Calculated properties

HSE06 on r2SCAN geometries predicts that an O atom (bonded to 1 Ga and 3 Zn; 3.75 Å from the defect) at interstitial H (charge -1; as a hydroxyl; nearest metals Ga at 2.4 Å, Zn at 2.5 Å, In at 3.1 Å, Ga at 3.4 Å and Zn at 3.6 Å) in low-density non-crystalline InGaZnO4 (mass density 5.53 g/cm³) (remark: such values missed their lab check; a learned potential made the glass; metals trap two of the electrons, and in HSE06 such forms are almost never as stable as charge +1; includes a lasting rearrangement of the glass) has a ¹⁷O quadrupole coupling C_Q (eQV_zz/h) of -2.37 MHz.